DFT-r2SCAN gives PtPd3V in Cmcm a magnetic moment of 0.00 μB per atom.
DFT-HSE06 gives Np3KCs2S8 in R3m a calculated least direct gap of 1.35 eV.